First-principles data

Task: estimate the PBEsol result for Mn₂NiS₄ in Fd3̄m, no. 227.
Answer: magnetic moment per atom 0.66 μB per atom